Computed values

With HSE06, we obtain for K₂O (dipotassium monoxide) (space group Pnma) a calculated energy gap of 3.67 eV.

Calculations on LiDyF₄ (space group I4₁/a) with r2SCAN (remark: 4f levels left out) yield a calculated energy gap of 8.84 eV.

Calculations on EuAlH₅ (space group P2₁) with r2SCAN yield a calculated energy gap of 0.86 eV.

With r2SCANh, we obtain for CsMg₂Se₂Br (space group Pmc2₁) a calculated energy gap of 3.85 eV.

With r2SCAN, we obtain for ThIrAl (space group Pnma) a calculated energy gap of 0.00 eV.

With r2SCAN+rVV10, we obtain for Cs2TlNbTe4 (space group I-42d) a calculated energy gap of 1.83 eV.

With r2SCAN+rVV10, we obtain for Ba₂HgTe₃ (space group Cmcm) a calculated energy gap of 1.16 eV.

With HSE06, we obtain for MgI₂ (magnesium diiodide) (space group R3̄m) a calculated energy gap of 4.34 eV.